Crystal; Case; Theory; Remark; Jump distance [Å]; Greatest start-to-end displacement of an atom of the glass matrix in the activated hop [Å]; E_TS − E(shallower site) for that single hop at coarser settings [eV]; Diffusion barrier of that individual hop from its more stable site, with coarser settings [eV]
a-SiOCN (11 at.% H, Si₄₀O₄₀N₁₈C₁₀H₁₄ supercell); one Kr atom, one cell's bottleneck, 9 Si/2 C/4 N/3 O ring, center 1.82 Å from nearest pristine-glass atom, min. contact 2.44 Å (Kr–H); r²SCAN+rVV10; the glass is a bond-switching model; 8.5; 0.4; 1.61; 2.10
amorphous TiO2; one Ne atom, at one cell's bottleneck, in a ring of 4 Ti and 4 O atoms, centred 0.99 Å from the nearest atom of the undisturbed glass, closest contact Ne to O 2.19 Å; r²SCAN+rVV10; "a learned potential made the glass; bonds of the glass change"; 5.7; 0.5; 1.87; 1.88